Q: What does MACE-MPA-0 (machine-learned potential) give for CaRhSi (P4/nmm)?
A: The stiffness matrix element C44 is 38.50 GPa, the Voigt-Reuss-Hill Poisson ratio ν<sub>VRH</sub> is 0.272, the speed of sound (longitudinal, polycrystalline) is 5.258 km s⁻¹, the polycrystalline transverse sound velocity is 2.943 km s⁻¹ and the elastic Debye temperature θ<sub>D</sub> is 359.7 K.

Q: What does PET-OMat-S (machine-learned potential) give for AsN<sub>3</sub>Nb<sub>3</sub>Ta (No. 25) (remark: without LO-TO splitting)?
A: The top zone-centre optical mode is 548 cm⁻¹.

Task: estimate the r2SCAN result for Sn<sub>2</sub>Te<sub>5</sub> (No. 12).
Answer: formation enthalpy -0.10 eV atom⁻¹

Q: What does PBEsol+DMFT give for PtSiTi (No. 216)?
A: The theoretical electronic band gap is 0.86 eV.